Calculated properties

r2SCAN meta-GGA run on Ge-substituted BAs (F-43m, B-site dopant fraction 6.25%, dopant concentration 2.3×10²¹ cm⁻³), neutral dopants arranged periodically, cell fixed to the undoped r2SCAN cell (remark: not checked against measurements) finished: change from spin-orbit coupling in the Fermi level's depth in the band (undoped host with as many electrons in rigid bands) = 0.000 eV
r2SCAN meta-GGA run on hexagonal ZnO (P63mc) in which B substitutes for 1.39% of the Zn (dopant concentration 5.9×10²⁰ cm⁻³), neutral dopants arranged periodically, cell fixed to the undoped r2SCAN cell (remark: not checked against measurements) finished: change from spin-orbit coupling in the Fermi level's depth in the band (undoped host with as many electrons in rigid bands) = 0.000 eV
r2SCAN meta-GGA run on GaAlAs2 in the P-4m2 structure with 6.25% Si occupancy of the As sublattice (1.4×10²¹ cm⁻³), long-range-ordered alloy, regularly spaced neutral dopants, constrained to the pristine r2SCAN cell (remark: not checked against measurements) finished: change from spin-orbit coupling in the Fermi level's depth in the band (undoped host with as many holes in rigid bands) = 0.094 eV
r2SCAN meta-GGA run on bulk GaSb (F-43m) in which 1.56% of the antimony sites are occupied by selenium (impurity density 2.7×10²⁰ cm⁻³), ordered neutral dopants, lattice constants fixed at pristine r2SCAN+rVV10 values (remark: not checked against measurements) finished: change from spin-orbit coupling in the Fermi level's depth in the band (undoped host with as many electrons in rigid bands) = -0.004 eV
r2SCAN meta-GGA run on Si-substituted GaSb (F-43m, Ga-site dopant fraction 6.25%, dopant concentration 1.1×10²¹ cm⁻³), ordered neutral dopants, lattice constants fixed at pristine r2SCAN+rVV10 values (remark: not checked against measurements) finished: change from spin-orbit coupling in the Fermi level's depth in the band (undoped host with as many electrons in rigid bands) = -0.006 eV
r2SCAN meta-GGA run on bulk CdTe (F-43m) in which 3.12% of the tellurium sites are occupied by nitrogen (impurity density 4.5×10²⁰ cm⁻³), ordered neutral dopants, lattice constants fixed at pristine r2SCAN+rVV10 values (remark: not checked against measurements) finished: change from spin-orbit coupling in the Fermi level's depth in the band (undoped host with as many holes in rigid bands) = 0.107 eV
r2SCAN meta-GGA run on cubic SiC (3C, F-43m) with 3.12% of the carbon atoms replaced by oxygen (1.5×10²¹ cm⁻³), periodic dopant array, charge state q = 0, cell fixed to the undoped r2SCAN lattice, local symmetry 3m (remark: not checked against measurements; another form is close in energy, and other methods may prefer it) finished: change from spin-orbit coupling in the Fermi level's depth in the band (undoped host with as many electrons in rigid bands) = 0.000 eV